[rev-vdW-DF2] SiMe2(NMe2)2 adsorbed on TiN(111), with a full layer of O in the places of the next N, 1.08 intact molecules per nm² (remark: an idealized termination; a bond of the surface opens): min. d(N–Ti), adsorbate N to surface Ti = 2.29 Å
[r2SCAN-D4//ωB97X-D3(BJ)] electron-impact cracking of GaOI gas to GaI⁺ + O + 2e⁻ (remark: not checked against measurements): 0 K thermochemical threshold energy = 12.47 eV
[HSE06 band edges on the r2SCAN+rVV10 line-up] a shorted capacitor of tetragonal (P4mm) KNbO3 (001) between NbO2-ended SrNbO3(001) electrodes, 17 cation planes thick, ending in KO, cubic perovskite SrNbO3 strained to fit the film, abrupt single-domain model, polarity named as it started (remark: this method missed its lab check; the film lost most of its polarization as it relaxed; sensitive to the k-mesh; carriers spilled into the film in r2SCAN+rVV10, so barriers and fields reflect a pinned band edge, not the interface; rough, as the potential in the film isn't linear): electron barrier Φe at the interface with negative bound polarization charge = -0.23 eV, n-type Schottky barrier with polarisation pointing towards the interface = -0.22 eV, hole barrier height for polarization directed away from the interface = 3.11 eV, hole injection barrier at the electrode to which the polarization points = 3.10 eV
[ωB97M-V//ωB97X-D3(BJ)] gas-phase dissociative electron attachment e⁻ + SnCl2(OMe) → SnCl(OMe)⁻ + Cl (remark: not checked against measurements): 0 K thermochemical threshold energy = 0.71 eV
[PBEsol ΔSCF on r2SCAN+rVV10 geometries] clean β-Si3N4(0001) slab, surface Si atom (bonded to 3 N, and to C of the adsorbate; 0.2 Å below the adsorbate-free surface's top heavy atom; Si-N 1.72 to 1.81 Å, Si-adsorbate C 1.86 Å) beside reacted SiMe3(NMe2) (split into C4H11NSi (on N and Si), H (on N) and CH3 (on Si)), surface coverage 0.67 nm⁻² (remark: its lab check passed, but had no case like this; the surface is metastable, as it has a lower form; other products may be lower): silicon 2p3/2 ionisation energy referred to the adsorbate-free surface's vacuum level after calibration against a single measured line = 107.02 eV, Si 2p3/2 relative binding energy (substrate line set to zero) = 0.30 eV
[r²SCAN] N segregated to the Σ11 (113)[1-10] symmetric tilt GB in face-centred cubic Cu, interstitial solute, areal density 1.18 nm⁻²: minimum N-Cu distance = 1.99 Å, Bader charge of the N solute = -1.24 e, extra boundary-normal displacement of the grains compared with the clean boundary (positive = expansion) = 0.05 Å
[transition-state theory on ωB97M-V//PBE0-D3(BJ)] gas-phase reaction SbF3 + NH3 → SbF2(NH2) + HF (remark: not checked against measurements; the saddle lies below the separated products; the barrier from the reactants' complex may be much higher): common logarithm of the pseudo-unimolecular rate constant in s⁻¹ at 200 °C with the co-reactant at 100 Pa = -0.9, common logarithm of the pseudo-unimolecular rate constant in s⁻¹ at 300 °C with the co-reactant at 100 Pa = -0.3, common logarithm of the pseudo-unimolecular rate constant in s⁻¹ at 400 °C with the co-reactant at 100 Pa = 0.2
[HSE06 on r2SCAN+rVV10 geometries] 5-layer stack of MoS2 in AbA CaC BcB AbA BaB stacking, stacking notation starts at the bottom, capitals mark anions (remark: not checked against measurements): calculated bandgap = 1.47 eV
[r²SCAN] molecular O2 at an interstitial site in a-InGaZnO4, void-adjacent site where it sits as triplet O2 in charge state 0, neither O bonded to a metal, EF at the CBM, relative to O2 gas (remark: a learned potential made the glass; not checked against measurements, and a related check on crystals missed; without dispersion; one site in one model): energy required to form the defect in charge state -1 = 0.05 eV, energy required to form the defect in charge state -2 = -0.05 eV
[rev-vdW-DF2] C2H5* dissociation into C2H4* + H* on ScSi(010) (Sc/Si termination, c < a < b setting) (remark: not checked against measurements): ΔE_rxn (species adsorbed separately) = 0.42 eV
[rev-vdW-DF2 on r2SCAN+rVV10 geometries] lone Li atom on a substrate-free pristine 1T-HfS2 single layer (remark: the same calculation in r2SCAN+rVV10 missed its lab check; may not be converged): energy at the top of the pass-through barrier, relative to the atom far from the sheet = 0.82 eV
[DFT-LDA] antipolar orthorhombic (Pbca) Hf0.5Zr0.5O2 with Ge on 6.25% of the cation sites and uncompensated vacancies on 3.12% of the O sites, stress-free, one quasi-random Hf15Zr15Ge2O62 cell (remark: not checked against measurements): relative energy with respect to the ferroelectric Pca2_1 phase = -10.2 meV per formula unit
[r2SCAN+rVV10] hydrogenated amorphous silicon carbonitride (SiCN:H) with 39% H (modelled as Si36N22C28H54), reaction Si-N + H2O → Si-OH + H-N of one molecule with one Si-N bond, at one 1.79 Å bond picked for a low product, with the attacked Si bonded to 4 N, and the leaving N to 3 Si at angles of 112° and 127° to the bond (remark: this method missed its lab check on reaction energies; the glass is a bond-switching model): reaction free energy ΔG (T = 25 °C, p = 1 bar for each gas) = -1.19 eV, reaction free energy ΔG (T = 400 °C, p = 1 bar for each gas) = -0.59 eV, reaction free energy ΔG (T = 900 °C, p = 1 bar for each gas) = 0.16 eV
[rev-vdW-DF2] reaction Ir(hfac)(CO)2* + O* → Ir(CF3C(O)CC(CF3)O)(CO)2* + OH* on Ir(211), hfac: hexafluoroacetylacetonate: C–H distance in the transition state, breaking bond = 1.33 Å, hydrogen-oxygen distance in the activated complex (bond being formed) = 1.30 Å, abs(ν_imag) at the TS, rigid slab = 1375 cm-1, net Bader charge of the adsorbate at the transition state = -1.16 e, zero-point energy correction to the forward activation energy = -0.12 eV
[PBEsol on HSE06 geometries] zinc monoxide (ZnO), gold-on-zinc substitution, charge 0, spin 1/2, about Cs symmetry, nucleus: O with 4 Zn at 1.98 Å, 3.23 Å from the atom with the most spin (remark: rough, as it's sensitive to the k-mesh): isotropic ¹⁷O hyperfine constant A_iso = -12.4 MHz, uniaxial hyperfine constant b of the oxygen-17 nucleus (A∥ = a + 2b) = -1.05 MHz
[transition-state theory on rev-vdW-DF2//r2SCAN+rVV10] amorphous SiO2 with a methylated surface, used as a model of SiOCH, having 2.8 Si-CH3 and 1.4 OH per square nanometer, reaction [C2H3O2]* + Ru(acac)3 → acac* + [C2H3O2]Ru(acac)2 (Ru(acac)3 = tris(acetylacetonato)ruthenium) at a full inhibitor layer of acetic acid (bound by AcOH + OH* → C2H3O2* + H2O; 0.7 per nm²), in-plane cell area 1.45 nm², pressure of the gas 10 Pa (remark: not checked against measurements; a higher saddle may lie on the way; an unconfirmed saddle; crowded by its periodic images; one patch of a glass that a learned potential made; the slab may have a lower form; with estimated vibrations): log10 of the surface reaction rate constant relative to the adsorbed state, k in s⁻¹, T = 250 °C = -13.6
[r2SCAN+rVV10] AlMe2Cl adsorbed on bare In0.5Ga0.5As(110), coverage 0.69 per nm², intact (remark: the alloy is an ordered stand-in): deformation energy of the substrate = 0.28 eV, adsorbate distortion energy = 0.71 eV, interaction energy between the distorted adsorbate and distorted surface = -2.67 eV, nonlocal dispersion component of E_ads = -0.35 eV
[PBEsol on r2SCAN+rVV10 geometries] a free-standing (001) film of 6 cation layers cut from polar orthorhombic (Pca21) Hf0.5Zr0.5O2, polar axis c, Hf and Zr in alternate planes, with 1 × (NH2⁻ added on the positive face and H⁺ added on the negative face) per 26 Å² cell (remark: not checked against measurements; rough, as the bare film leaves this phase): ΔE per surface charge pair added by NH3 uptake, vs. the bare slab (negative if favorable) = -0.626 eV
[r²SCAN] hafnium(IV) silicate (HfSiO4) (No. 141), boron-on-oxygen substitution (remark: the spin is unsure): number of unpaired electrons in the +5 charge state = 0.0, number of unpaired electrons in the +3 charge state = 0.0, number of unpaired electrons in the +2 charge state = 1, number of unpaired electrons in the +1 charge state = 0.0, number of unpaired electrons in the 0 charge state = 1, number of unpaired electrons in the -1 charge state = 2
[r2SCAN+rVV10] AlN (wurtzite, P6_3mc), stress-free, uniform polarization reversal through the layered hexagonal structure (remark: not checked against measurements): polarisation switching barrier = 226.2 meV per formula unit
[PBE0-D3(BJ)] gas-phase reaction Hf(NEtMe)4 + H2S → Hf(NEtMe)3(SH) + HNEtMe: size of the imaginary frequency along the reaction coordinate at the transition state = 347 cm-1, d(S-H) of the breaking bond in the transition state = 1.488 Å, d(Hf-N) of the breaking bond in the transition state = 2.131 Å, internuclear distance of the partially formed N-H bond in the activated complex = 1.570 Å, internuclear distance of the partially formed Hf-S bond in the activated complex = 3.124 Å
[PBEsol ΔSCF on r2SCAN geometries] zirconium(IV) silicate (ZrSiO4) (No. 141), aluminum-on-silicon substitution, charge -1, atom: Zr with 8 O at 2.14 to 2.30 Å, 3.0 Å from the defect (remark: such values missed their lab check, which had only other elements): Zr 3d core-level binding energy shift from the defect-free crystal = -0.44 eV
[binary-encounter-Bethe (BEB) theory on Hartree-Fock orbitals with an ωB97M-V threshold] gaseous RhCp(PH3), name: (cyclopentadienyl)(phosphine)rhodium (remark: not checked against measurements; Hartree-Fock's electronic state may differ from DFT's; a ground state's spin is unsure): peak electron-impact TICS = 21.5 Å², electron ionization (EI) cross-section peak energy = 72 eV
[r2SCAN+rVV10 + transition-state theory with a kT/h prefactor] near-interface Ga dangling bond with three N back-bonds at Al2O3/Al0.25Ga0.75N(0001), 0.9 Å into the Al0.25Ga0.75N from interface 1, the Ga face, (0001), of Al0.25Ga0.75N against Al2O3, total charge 0, reaction: Ga• + NH3 → Ga-NH2 + H (remark: one path at one site in one model; the released atom ends up bonded, not free; not checked against measurements): log10 of the backward rate constant in s⁻¹, including ZPE correction, at 125 °C = 8.1, log10 of the backward rate constant in s⁻¹, including ZPE correction, at 400 °C = 10.3